formula	space group	system	theory	remark	result
rock-salt zirconium nitride	-	N-site O, 1/27 substitution	SevenNet-l3i5 (machine-learned potential)	-	substitution energy -1.4 eV
ordered CdGeAs1.75P0.25	R3m	-	PET-OMAD-S (machine-learned potential)	-	formation energy 0.0 eV per atom
Ga3BNAs3	P1	neutral H in an interstitial position, relative to the pure elements, supercell of 32 atoms	HSE	doubtful: it includes the strain energy of another functional's geometry	formation energy -0.1 eV
MgPtIn	F-43m	-	vdW-DF-cx	-	density of states within about 0.4 eV of the Fermi level 0.426 states/eV per atom
ZrTaW2C4	P2_1/m	(010) facet, 4.7 Å thin film	GGA-PBEsol	-	surface energy 3.2 J/m²
ScHf3Pt12	P4/mmm	neutral Pt vacancy (site 2 of 5), 32-atom cell	GGA-PBEsol	-	density of states within about 0.4 eV of the Fermi level 0.322 states/eV per atom
Cs3TaO4	I-42m	(100) facet, 15.3 Å thin film	HSE12s	-	electron affinity 1.6 eV
FeAlGe	P4/nmm	(001) facet, 5.5 Å thin film	HISS	-	work function 4.0 eV
Ta2NbIr	P4_2/mmc	neutral antisite Ta on the Ir sublattice, relative to the pure elements, supercell of 32 atoms	r²SCAN	-	formation energy 2.0 eV
bcc sodium	-	substitutional Bi atom, 1/32 substitution	r²SCAN	-	substitution energy -1.3 eV
Ti5Ta5Si6	Amm2	neutral antisite Ti on the Ta sublattice (next to 5 Si, 6 Ta and 4 Ti), simulation box of 32 atoms	r2SCAN+SOC	-	density of states within about 0.4 eV of the Fermi level 0.684 states/eV per atom
US2Cl2	R-3m	-	LDA+U	-	hole mass (harmonic mean over directions) 1.375 m_e
Fe2Pd8Al	C2/m	(100) facet, 19.8 Å thin film	GGA-PBEsol	-	surface energy 2.1 J/m²
HfRhAs	-	film, in (10-10) orientation,, around 11 Å in thickness, indices relative to the ordered structure's axes, outermost Hf exchanged for Zr	TASK	-	density of states within about 0.2 eV of the Fermi level 0.500 states/eV per atom
Na2CdSTe	P3m1	(11-20) facet, 6.8 Å thin film	HSE	-	ionization potential 5.3 eV
Ti2NbRh3	P4/mmm	(110) facet, 4.1 Å thin film	r2SCAN+SOC	-	work function 4.2 eV
NiSnSb	R-3m	-	OFR2	doubtful: it includes the strain energy of another functional's geometry	formation energy -0.1 eV per atom
AgNi3PdSn	R3m	-	GGA-PBEsol	-	volume 14 Å³ per atom
PuNi5	P6/mmm	Co substituting for Ni (6-fold site), 1 in 30	SOGGA	doubtful	density of states within about 0.4 eV of the Fermi level 1.895 states/eV per atom; spin polarisation near the Fermi level 71.18 %; net spin moment of the cell 17.11 μB; largest spin moment on one atom 4.784 μB
Ti2ZnAl	P4/mmm	(110) facet, 5.9 Å thin film	PET-OMat-S (machine-learned potential)	-	surface energy 1.6 J/m²
YHfCu10	Pmmm	neutral Hf-on-Cu antisite (site 3 of 5), 24-atom cell	r²SCAN	-	density of states within about 0.4 eV of the Fermi level 0.526 states/eV per atom
Ti3Nb13	Amm2	Hf substituting for Nb (site 2 of 7), 7.69% Hf	optB86b-vdW	-	density of states within about 0.4 eV of the Fermi level 1.527 states/eV per atom
YPd2Sn	P6_3/mmc	(10-10) facet, 11.8 Å thin film	PET-MAD-S 1.6 (machine-learned potential)	-	surface energy 1.6 J/m²
CsRbCaCl4	I4mm	(100) facet, 10.6 Å thin film	r²SCAN	-	electron affinity 0.9 eV